Calculated properties

formula & case & method & remark & result \\
\hline
step from cyclo[CCH(O)CH$_{2}$CHCHCH]* and O* (initial state) to cyclo[CCH(O)CHCHCHCH]* and OH* (final state) on the Ru(10-11) facet & - & rev-vdW-DF2 & not checked against measurements & reaction energy E$_{rxn}$, non-interacting separate adsorbates 0.11 eV \\
the reaction HCOOH* + Br* → HCOO* + HBr* on Mo(321) & - & RPBE//rev-vdW-DF2 & not checked against measurements & reaction energy E$_{rxn}$, non-interacting separate adsorbates 1.29 eV \\
methylated amorphous SiO$_{2}$ as a model for SiOCH, with 2.8 Si–CH$_{3}$ nm⁻² and 1.4 OH nm⁻² & reaction O-H* + MoOF4 → O-MoOF3* + HF, supercell area of 1.45 nm² & ωB97M-V//r²SCAN+rVV10 & not checked against measurements; one patch of a glass that a learned potential made; the slab may have a lower form & energy of the adsorbed products relative to the separated reactants -0.56 eV; overall energy change of reaction from isolated reactants to isolated products -0.06 eV; energy required to desorb the gaseous product 0.51 eV \\